PET-MAD-S 1.6 (machine-learned potential) gives trigonal IrCsS2 [P-3m1] (remark: without LO-TO splitting) a highest zone-center phonon frequency of 323 cm-1.
PET-OMat-S (machine-learned potential) predicts that BiLi<sub>2</sub>Rb<sub>4</sub>Sb [Amm2, No. 38] (-3% uniaxial strain along [001]) (remark: without LO-TO splitting) has a highest zone-center phonon frequency of 424 cm-1.
optB88-vdW gives BiZnAsSe [R3m, No. 160] (on the lattice of ZnInAsSe) (remark: without LO-TO splitting) a highest zone-center phonon frequency of 229 cm-1.
SevenNet-0 (machine-learned potential) gives ZnAuZr [I4mm, No. 107] (remark: doubtful: it relaxed to a cell whose proportions differ from the given one's by over 8%; without LO-TO splitting) a highest zone-center phonon frequency of 184 cm-1.